DFT results

PBEsol predicts that rhombohedral Ta2CSn (R-3m, No. 166) has a density of states within about 0.2 eV of the Fermi level of 0.563 states/eV per atom, a mean Fermi velocity of 5.433 10⁵ m/s, an elastic constant C11 of 290.3 GPa, an elastic constant C12 of 131.7 GPa, an elastic constant C13 of 129.5 GPa and an elastic constant C33 of 278.4 GPa.
LDA predicts that Ti4InGeN2 (P-6m2) has a density of states within about 0.2 eV of the Fermi level of 0.530 states/eV per atom.
LDA predicts that Cu (R-3m) has a density of states within about 0.2 eV of the Fermi level of 0.290 states/eV per atom and a mean Fermi velocity of 10.46 10⁵ m/s.
HSE06 predicts that CdInBiSe (R3m) has a density of states within about 0.2 eV of the Fermi level of 0.035 states/eV per atom.
WC predicts that orthorhombic Ti6Cd2Cu (Fmmm, No. 69) (+2.25% uniaxial strain along [010]) has a density of states within about 0.2 eV of the Fermi level of 0.874 states/eV per atom.
r2SCAN gives tetragonal YRe2Ga2C (P4/mmm, No. 123) a density of states within about 0.2 eV of the Fermi level of 0.419 states/eV per atom.
PBEsol gives HfNbAsP (P63mc) (on the lattice of HfZrAsP) a density of states within about 0.2 eV of the Fermi level of 0.469 states/eV per atom.
r2SCAN predicts that cubic IrRhCdGa (F-43m, No. 216) has a density of states within about 0.2 eV of the Fermi level of 0.290 states/eV per atom and a mean Fermi velocity of 7.879 10⁵ m/s.
OFR2 predicts that SrPdSi3 (I4mm) has a density of states within about 0.2 eV of the Fermi level of 0.330 states/eV per atom.
PBEsol gives tetragonal La2RhAuC (P4/mmm, No. 123) a density of states within about 0.2 eV of the Fermi level of 0.481 states/eV per atom, a shear modulus (Hill average) of 40.63 GPa, a Young's modulus (Hill average) of 107.9 GPa, an elastic constant C11 of 172.0 GPa, an elastic constant C12 of 49.91 GPa and an elastic constant C13 of 50.68 GPa.
HSE06 gives Zr2GaSb3 (P-4m2) (+2.4% shear strain between [100] and [001]) a density of states within about 0.2 eV of the Fermi level of 0.285 states/eV per atom, an energy relative to the unstrained cell of 2.828 meV/atom and a shear stress of 1.676 GPa.
LDA gives La2YO3 (P-3m1) (+1.2% biaxial strain in the (0001) plane) a density of states within about 0.2 eV of the Fermi level of 0.427 states/eV per atom, an energy relative to the unstrained cell of 2.485 meV/atom and a mean in-plane stress, positive in tension of 2.388 GPa.